Simulation summary

InGaSe₂, atomically thin sheet, biaxially strained in plane by +2% by MACE-MPA-0 (machine-learned potential) -> elastic strain energy 6.290 meV/atom, avg. in-plane σ2D (tension > 0) 1.405 N/m
NbSi₅C₆ (space group P3m1, No. 156), biaxial ε∥ = -0.8%, (0001) plane by PET-OMat-S (machine-learned potential) -> elastic strain energy 2.358 meV/atom, mean in-plane normal stress in the tension-positive convention -4.311 GPa